Calculated properties

amorphous InGaZnO4 of low density (5.53 g/cm³), O atom (bonded to 2 In and 2 Zn at 2.02 to 2.19 Å), defect-free, quenched sample 7 by HSE06 on r2SCAN geometries (remark: such values missed their lab check; a learned potential made the glass) -> quadrupole coupling C_Q of ¹⁷O 1.51 MHz